Calculated properties

Q: What does PET-OMat-S (machine-learned potential) give for the cobalt nickel titanium oxide CoNiTi₂O₆ (R3, #146) (remark: not the ground state)?
A: The Hill shear modulus is 73.69 GPa, the Hill Young's modulus EH is 193.4 GPa, the maximum zone-centre phonon frequency ω_max of the modelled cell is 677.4 cm^-1, the ΔH_mix relative to NiTiO₃ (R3̄) and CoTiO₃ (R3̄) is 1.320 meV atom⁻¹, the Hill-averaged Poisson ratio is 0.312 and the longitudinal acoustic velocity (polycrystalline average) is 7.417 km s⁻¹.